First-principles data

Crystal	Symmetry	Method	Result
BiScN2	R-3m	derived from perturbation theory for the dielectric response (r2SCAN)	greatest of the three principal refractive indices 3.51; largest principal component of the Born dynamical charge on scandium 4.17 e
Pb2HgS2I2	C2/m, #12	derived from perturbation theory for the dielectric response (r2SCAN)	greatest of the three principal refractive indices 2.71; mean Born effective charge Z* of lead 3.49 e
Tl2CdSiTe4	I-42m, #121	derived from perturbation theory for the dielectric response (r2SCAN)	greatest of the three principal refractive indices 3.30; mean Born effective charge Z* of thallium 2.47 e
barium iridium niobium oxide Ba2IrNbO6	Fm-3m, #225	derived from perturbation theory for the dielectric response (r2SCAN)	greatest of the three principal refractive indices 2.62; largest principal component of the Born dynamical charge on niobium 8.85 e
AlVO2F4	Pc	derived from perturbation theory for the dielectric response (r2SCAN)	greatest of the three principal refractive indices 1.97; largest principal component of the Born dynamical charge on vanadium 6.86 e